DFT results

- NiAu<sub>2</sub>(NH<sub>3</sub>)<sub>2</sub>(CN)<sub>4</sub> (C2/c): r2SCAN+rVV10 net magnetic moment μ 0.00 μB/atom
- AgMn2SnCl8 (P2/m): r2SCAN+U net magnetic moment μ 0.75 μB/atom